Crystal; Space group; Case; Theory; Remark; Result
Sc3CoIn; P63/mmc; -2.4% uniaxial strain along [1-100]; r2SCAN; -; average transverse strain 0.738 %
C28H16N2; C2/c; at 3 GPa; r²SCAN+D3(BJ); without LO-TO splitting; ω_max(Γ) 3263 1/cm
cesium tellurate; I4/mmm; -; r2SCAN; -; E_form -1.5 eV per atom
C6H14P4O4Te2; P-1; -; TASK; -; theoretical minimum vertical band gap 0.922 eV
corundum-type Mg4Nb2O9; -; -; PBEsol; -; theoretical bandgap 3.7 eV
Al6 Co5 Ru1; Cmmm; -; PBEsol; -; E_form -0.6 eV per atom
Mo3 Nb1 S1 Se7; Pm; -; vdW-DF-C09; -; density of states within about 0.4 eV of the Fermi energy 0.346 states/eV per atom
Al3 As2 In2 Sb3; Cm; -; PBEsol; -; electron band mass 0.05 m₀
Be1 Ni2 Si1; P4/mmm; -; r²SCAN+SOC; -; density of states within about 0.2 eV of the Fermi energy 0.416 states/eV per atom
Pt3Ni5; I-4m2; -; HSE06; doubtful: the cell isn't fully relaxed; net magnetization 0.7 μ_B/atom
Cu2 Sb1 Sn1; P-6m2; -; r2SCAN; -; "mass density 8.023 g cm⁻³; nearest-neighbor distance averaged over all atoms 2.617 Å; unit cell dimension a 4.171 Å; cell length c 5.050 Å; Cu-site bond length averaged over the 8 nearest neighbours 2.670 Å"
Ag1 In2 Mg2 Pd1 Zr2; P-4m2; -; PBEsol; -; E_form -0.3 eV per atom
Cs2AgSbF6; Fm-3m; on the lattice of Cs2KSbF6; HSE06; -; "strong optical absorption onset E_onset at 10 μm⁻¹ 4.163 eV; 589 nm reflectivity 5.751 %; n at 589 nm 1.631; extinction coefficient at 589 nm 0.000; n at 193 nm 1.006; extinction coefficient at 193 nm 0.390"
Au7 Nb1; Fm-3m; -; HSE06; -; E_form 0.2 eV per atom
Bi1 In1 Mn2 Pd4; R-3m; -; r2SCAN; -; "density of states within about 0.2 eV of the Fermi energy 0.360 states/eV per atom; degree of spin polarisation around E_F -13.50 %; maximum atom-resolved spin moment 4.355 μB"
Pd1 Pt3 Si4; P-1; -; r2SCAN; -; theoretical bandgap 0.0 eV